First-principles data

[ωB97M-V/SMD//B3LYP-D4 with no outer waters and a literature proton hydration energy] loss of H⁺ from [Mg(C5H7O2)(H2O)4]⁺ to give [Mg(C5H7O2)(OH)(H2O)3] in water, ligand, in any protonation state: acetylacetonate (remark: this method missed its lab check; the method's mean absolute error on like measurements is 4.1 log units): pKa value at 25 °C = 12.4, standard reaction free energy ΔG° at 25 °C = 70.9 kJ/mol
[ωB97M-V/C-PCM//B3LYP-D4 with no outer waters and a literature proton hydration energy] the aqueous equilibrium [Sn(C3H2O4)(OH)2(H2O)2] ⇌ [Sn(C3H2O4)(OH)3(H2O)]⁻ + H⁺, ligand, in any protonation state: malonate (remark: the same calculation in ωB97M-V/SMD missed its lab check): pKa value at 25 °C = -2.7
[r2SCAN-D4/SMD//B3LYP-D4 with 12 explicit outer waters] [Pt(C3H4N2)(H2O)3]2+ = [Pt(C3H4N2)(OH)(H2O)2]+ + H+ (aqueous), ligand, in any protonation state: pyrazole (remark: the same calculation in ωB97M-V/SMD missed its lab check; the method's mean absolute error on like measurements is 2.6 log units): pKa value at 25 °C = 2.8
[ωB97M-V/SMD//B3LYP-D4 with 12 explicit outer waters] the aqueous equilibrium [Pt(HSO4)(H2O)3]⁺ ⇌ [Pt(SO4)(H2O)3] + H⁺, ligand, in any protonation state: sulfate (remark: this method missed its lab check; the method's mean absolute error on like measurements is 1.6 log units): pKa value at 25 °C = -4.8, standard reaction free energy ΔG° at 25 °C = -27.4 kJ/mol
[r2SCAN-D4/SMD//B3LYP-D4 with no outer waters and a literature proton hydration energy] acid dissociation [Mn(C2H8N2)(H2O)4]²⁺ ⇌ [Mn(C2H8N2)(OH)(H2O)2]⁺ + H2O + H⁺ in water, ligand, in any protonation state: ethylenediamine (remark: the same calculation in ωB97M-V/SMD missed its lab check; the method's mean absolute error on like measurements is 4.0 log units): pKa value at 25 °C = 11.0
[PBE0-D3(BJ)/SMD//B3LYP-D4 with 12 explicit outer waters] acid dissociation [Cd(C2H6O7P2)(H2O)4] ⇌ [Cd(C2H5O7P2)(H2O)4]⁻ + H⁺ in water, ligand, in any protonation state: 1-hydroxyethane-1,1-diphosphonate (remark: the same calculation in ωB97M-V/SMD missed its lab check; the method's mean absolute error on like measurements is 2.2 log units): pKa value at 25 °C = 4.9
[DLPNO-CCSD(T)/CBS//B3LYP-D4 plus ωB97M-V/SMD solvation with no outer waters and a literature proton hydration energy] H⁺ dissociation from aqueous [Sn(C6H5O7)(H2O)]⁻ to form [Sn(C6H4O7)(H2O)]²⁻, ligand, in any protonation state: citrate (remark: the same calculation in ωB97M-V/SMD missed its lab check; the method's mean absolute error on like measurements is 4.4 log units): pKa value at 25 °C = 9.2
[ωB97M-V/C-PCM//B3LYP-D4 with no outer waters and a literature proton hydration energy] aqueous-phase deprotonation [Ga(C3H4N2)2(H2O)4]³⁺ → [Ga(C3H4N2)2(OH)(H2O)3]²⁺ + H⁺, ligand, in any protonation state: pyrazole (remark: the same calculation in ωB97M-V/SMD missed its lab check): pKa value at 25 °C = -9.1
[PBE0-D3(BJ)/SMD//B3LYP-D4 with no outer waters and a literature proton hydration energy] the aqueous equilibrium [Sc(HSO4)(H2O)6]²⁺ ⇌ [Sc(SO4)(H2O)5]⁺ + H2O + H⁺, ligand, in any protonation state: sulfate (remark: the same calculation in ωB97M-V/SMD missed its lab check; the method's mean absolute error on like measurements is 4.1 log units): pKa value at 25 °C = -8.3